a 4-layer stack of GaS in AbbA CaaC AccA CaaC stacking, sites lettered from the bottom, anions in capitals
functional: HSE06 on r2SCAN+rVV10 geometries
remark: not checked against measurements
site-averaged electrostatic potential difference φ_2 − φ_1 (layers indexed bottom to top): 14.1 mV
site-averaged electrostatic potential difference φ_3 − φ_2 (layers indexed bottom to top): 0.1 mV
site-averaged electrostatic potential difference φ_4 − φ_3 (layers indexed bottom to top): -7.4 mV